DFT results

Task: estimate the r2SCAN result for YAuGe (space group P63mc).
Answer: Bader partial charge averaged over Y sites 1.78 e, Bader partial charge averaged over Au sites -1.24 e and Bader partial charge averaged over Ge sites -0.54 e

Task: estimate the r²SCAN + SOC result for double perovskite Ba2ScTaO6 (space group Fm-3m).
Answer: hole-band spin splitting 0.00 meV, spin-splitting parameter α of the valence band 0.00 eV Å, ΔSO (conduction band) 0.21 eV, spin-orbit-induced spin splitting in the conduction band 0.00 meV and spin-splitting parameter α of the conduction band 0.00 eV Å

Q: What does r2SCAN give for Zr2Cr4Ge3C3 (space group C2/c)?
A: The electric field gradient Vzz at Zr is -5.55 ×10²¹ V/m², the ηQ(Zr) is 0.23, the Zr quadrupolar coupling constant CQ (absolute value) is 23.6 MHz and the Zr NQR frequency ν_NQR (highest line) is 7.01 MHz.

Q: What does r2SCAN give for BaAg2Al (space group P63/mmc)?
A: The daylight transmittance of a 10 nm film is 52 %, the hyperbolic window width is 0.00 eV and the avg. Im ε_inter for λ from 800 to 2500 nm is 20.

Task: estimate the r2SCAN result for the iron silicide Fe13Si3 (space group Pm-3m).
Answer: distance between nearest iron atoms 2.45 angstrom and Fe–Si nearest-neighbor distance 2.45 angstrom

Q: What does r2SCAN give for Y3SnB (space group Pm-3m)?
A: The electric field gradient Vzz at Y is -24.7 ×10²¹ V/m², the ηQ(Y) is 0.00, the electric field gradient Vzz at Sn is 0.00 ×10²¹ V/m² and the electric field gradient Vzz at B is 0.00 ×10²¹ V/m².

Task: estimate the r²SCAN shifted to the HSE06 gap result for the strontium calcium copper oxide Sr3CaCu4O8 (space group Pmmm).
Answer: refractive index for 589 nm light polarised parallel to the a-axis 1.99, b-axis refractive index at 589 nm 3.26 and index of refraction along c at a wavelength of 589 nm 3.26

Task: estimate the r²SCAN+rVV10 result for Dy6NiCl10 (space group P-1).
Answer: Bader partial charge averaged over Dy sites 1.73 e, Bader partial charge averaged over Ni sites -2.64 e and Bader partial charge averaged over Cl sites -0.78 e

Task: estimate the r²SCAN+rVV10 result for the barium indium bismuth phosphide Ba2InBiP (space group P2_1/m).
Answer: electric field gradient Vzz at In -10.7 ×10²¹ V/m², ηQ(In) 0.21, In quadrupolar coupling constant CQ (absolute value) 199 MHz, In NQR frequency ν_NQR (highest line) 33.1 MHz, electric field gradient Vzz at Bi -41.0 ×10²¹ V/m² and ηQ(Bi) 0.48

Q: What does r2SCAN give for K4MgU3O12 (space group Im-3m)?
A: The V/N is 15 Å³ per atom.

Q: What does HSE06 give for the iron neptunium nitride FeNp2N3 (space group Immm)?
A: The calculated bandgap energy is 0.0 eV.

Q: What does r2SCAN give for RuRh2Pt2 (space group Immm)?
A: The avg. Im ε_inter for λ from 800 to 2500 nm is 107.

Q: What does r2SCAN give for MnPdAu2 (space group I-4m2)?
A: The d ln M/d ln V is 0.21 and the bulk modulus is 149 GPa.

Task: estimate the r²SCAN+U result for MnInF5 (space group C2/c).
Answer: F 2p orbital occupancy per atom 5.6 and F 2p-band center vs. VBM (occupied states) -4.11 eV

Task: estimate the r2SCAN result for TiCoSi (space group P-62m).
Answer: Ti 3d orbital occupancy per atom 3.0, mean energy of the filled titanium 3d states measured from the Fermi level -2.58 eV, Co 3d orbital occupancy per atom 7.9, mean energy of the filled cobalt 3d states measured from the Fermi level -2.57 eV, Si 3p orbital occupancy per atom 3.1 and mean energy of the filled silicon 3p states measured from the Fermi level -4.18 eV

Q: What does r²SCAN + SOC give for the magnesium mercury selenide Mg3HgSe4 (space group P-43m)?
A: The SO split-off energy is 0.35 eV, the hole-band spin splitting is 0.00 meV and the spin-orbit-induced spin splitting in the conduction band is 0.00 meV.